DFT results

LaInOSe2 (space group Aem2) / SevenNet-0+D3(BJ) (machine-learned potential) / volume: 22.4 Å³/atom
magnesium copper tin telluride MgCu2SnTe4 (space group P-42m) / MS-PBEl / volume: 30.1 Å³/atom